adsorbate-free Si(001)-(2×1) strained biaxially by −3.0% in the surface plane, reaction In (adatom) + Si (top layer) → In (top layer) + Si (adatom) (incorporation of an adatom), 2.22 nm² supercell by HSE06-D3(BJ)//r²SCAN+rVV10 (remark: not checked against measurements; includes a rearrangement of the surface) -> reaction energy for incorporation (negative = exothermic) 0.97 eV
adsorbate-free Si(001)-(2×1) strained biaxially by −3.0% in the surface plane, reaction Sn (adatom) + Si (top layer) → Sn (top layer) + Si (adatom) (incorporation of an adatom), 2.22 nm² supercell by HSE06-D3(BJ)//r²SCAN+rVV10 (remark: not checked against measurements) -> reaction energy for incorporation (negative = exothermic) 0.30 eV